DFT results

With HSE06, we obtain for a neutral Ta-on-Nb antisite defect (TaNb) in ordered Ta0.5Nb0.5W3 in Cmmm (32-atom cell) a DOS near E_F (about ±0.4 eV) of 0.333 states/eV per atom.

Calculations on a neutral vacancy on the As sublattice (VAs) (site 5 of 5) in Ga3Al3PAs5 in Pm (24-atom cell, from the pure elements) with LDA (remark: doubtful: it includes the strain energy of another functional's geometry) yield a formation enthalpy of 3.37 eV.

With HSE06+D3(BJ), we obtain for Mg substituting for Bi in HBiSe2O6 in Cmc21 (1 in 4) a calculated largest gap near E_F of 3.635 eV, a calculated HOMO-LUMO gap of 1.170 eV, a total spin magnetic moment of the cell of 1 Bohr magnetons and a maximum atom-resolved spin moment of 0.203 Bohr magnetons.

With HSE06, we obtain for perovskite ErCrO3 a net spin moment of 1.20 μB per atom.

With HSE06, we obtain for a Ga substitutional on Si (GaSi) in Ca4Al3Si in Pmm2 (1 in 4) an energy of substitution of 0.17 eV.

Calculations on a (010)-oriented surface of TaNb2Mo3 in Cmmm (4.6 Å film) with r²SCAN yield a calculated bandgap energy of 0.00 eV.

With LDA, we obtain for a (10-10)-oriented surface of SrCu2Sn in P63/mmc (7.6 Å film) (remark: doubtful: it includes the strain energy of another functional's geometry) a γ_surf of 1.18 J/m2.

Calculations on Zn substituting for Pt in Hf2V3Pt in R-3m (1 in 4) with HSE06 yield an energy of substitution of 2.81 eV.